Calculated properties

[HSE06] Sr2ZnI6 (C2/m): calculated smallest direct gap = 3.057 eV, hole eff. mass (directional harmonic avg.) = 1.246 m₀
[r²SCAN] rhombohedral CaMgPH (No. 166): calculated smallest direct gap = 2.669 eV
[vdW-DF-cx] Mg2SeTe (R3m), -3.6% biaxial strain in the (0001) plane, other dimensions held: calculated smallest direct gap = 1.907 eV
[r²SCAN] hexagonal K2NaBi (No. 194), ε_biax = -1% in the (0001) plane: calculated smallest direct gap = 0.392 eV
[DD-r2SCANH] CsGaCdBr6 (P312), on the lattice of CsScCdBr6: calculated smallest direct gap = 5.282 eV
[evGW0@r2SCAN] monoclinic ordered CdS0.25Se0.75 (No. 6), (001) in-plane biaxial strain of +1.6%, no out-of-plane cell relaxation: calculated smallest direct gap = 1.381 eV
[HSE06] tetragonal BaYO2Cl (No. 99): calculated smallest direct gap = 5.061 eV
[evGW0@PBEsol] tetragonal Cs5AuO2Te (No. 123): calculated smallest direct gap = 2.459 eV
[HSE06] MgPb3S4 (C2/m): calculated smallest direct gap = 1.867 eV
[B3LYP] monoclinic GaBr2I (No. 12), under 4 GPa: calculated smallest direct gap = 4.073 eV
[vdW-DF] rhombohedral Pb3Zn2Se5 (No. 160): calculated smallest direct gap = 1.007 eV
[HSE06] tetragonal Cu2YGaSe4 (No. 121), at the lattice parameters of Cu2InGaSe4: calculated smallest direct gap = 2.170 eV